Computed values

| Crystal | Space group | System | Method | Result |
|---|---|---|---|---|
| monoclinic Ge10SiC | Cm, No. 8 | at 4 GPa | LDA | DOS within ~0.4 eV of EF 0.089 states/eV per atom |
| orthorhombic V2Pd | Cmmm, No. 65 | - | BEEF-vdW | DOS within ~0.4 eV of EF 1.278 states/eV per atom; ΔE relative to the Fmmm configuration 87.85 meV/atom |
| tetragonal CoPtNi3Al5 | I4/mmm, No. 139 | - | OFR2 | DOS within ~0.4 eV of EF 0.451 states/eV per atom; spin polarization near EF -13.56 %; maximum spin magnetic moment on a single atom 0.879 Bohr magnetons |
| rhombohedral FeIn2SnO6 | R-3, No. 148 | FM spin arrangement | PBEsol | DOS within ~0.4 eV of EF 0.382 states/eV per atom; spin polarization near EF -91.76 %; maximum spin magnetic moment on a single atom 3.590 Bohr magnetons |
| tetragonal Zr8In4Cd3Ga | I4/mmm, No. 139 | -1.5% uniaxial deformation along [001] | PBEsol | DOS within ~0.4 eV of EF 0.724 states/eV per atom; strain energy per atom 1.290 meV/atom; uniaxial stress σ (positive in tension) -1.254 GPa |
| tetragonal FeAg12In3 | P4/mmm, No. 123 | - | mBEEF | DOS within ~0.4 eV of EF 0.369 states/eV per atom; spin polarization near EF -21.54 %; maximum spin magnetic moment on a single atom 3.088 Bohr magnetons |
| Ti6Al3C2N | P6322 | - | PBEsol | DOS within ~0.4 eV of EF 0.401 states/eV per atom |
| Ti7CoCu8 | Pmm2 | -3% uniaxial strain along [001] | WC | DOS within ~0.4 eV of EF 0.703 states/eV per atom |
| orthorhombic Nb6Cr5Ni | Immm, No. 71 | -3.6% uniaxial deformation along [001] | HSE06 | DOS within ~0.4 eV of EF 0.634 states/eV per atom; strain energy per atom 8.630 meV/atom; uniaxial stress σ (positive in tension) -5.608 GPa |
| monoclinic Pd6TeSe7 | Cm, No. 8 | - | HSEsol | DOS within ~0.4 eV of EF 0.316 states/eV per atom |
| orthorhombic CoNiAu2Sn8 | Fmmm, No. 69 | - | PBEsol | DOS within ~0.4 eV of EF 0.487 states/eV per atom |
| monoclinic Cu4AlInS6 | Cm, No. 8 | +1% uniaxial deformation along [001] | HSE06 | DOS within ~0.4 eV of EF 0.409 states/eV per atom; strain energy per atom 0.401 meV/atom; uniaxial stress σ (positive in tension) 0.708 GPa |